We ran PBEsol+D3(BJ) on hydrogen bromide phase III and found that its hole mass (harmonic mean over directions) is 1.237 m_e.
We ran WC on the Pd-Fe-Co compound Pd3Fe2Co [Cm, no. 8] and found that its net magnetic moment is 1.4 μB per atom.
We ran r2SCAN meta-GGA on Y7Ir2Te2 (yttrium iridium telluride) [Imm2, no. 44] (+1.5% biaxial strain in the (010) plane, other dimensions held) and found that its mean distance to the nearest neighbour is 2.972 Å, its shortest distance from Ir to its first shell of neighbours is 2.875 Å and its longest distance from Ir to its first shell of neighbours is 3.121 Å.
When EuPtGe3 [I4mm] (+0.75% shear strain between [100] and [001]) is calculated with MACE-MPA-0 (machine-learned potential), the energy relative to the unstrained cell is 0.141 meV/atom and the shear stress is 0.293 GPa.
We ran MACE-MPA-0 (machine-learned potential) on the Mn-Fe-Ni compound Mn2Fe3Ni2 [I4mm, no. 107] (-1% biaxial strain in the (110) plane) and found that its energy relative to the unstrained cell is 1.470 meV/atom and its mean in-plane stress, positive in tension is -2.167 GPa.
When the Au-Pd-Sn compound AuPd2Sn2 [Pmma, no. 51] is calculated with SCAN, the density of states within about 0.2 eV of the Fermi level is 0.370 states/eV per atom.
When ZnCdSe4 [P21/c] is calculated with r2SCAN meta-GGA, the mean electron effective mass is 0.35 electron masses.
When the Ir-Co-Ni compound IrCo4Ni3 [P3m1, no. 156] is calculated with DFT (PBEsol), the net magnetic moment is 1.1 μB per atom.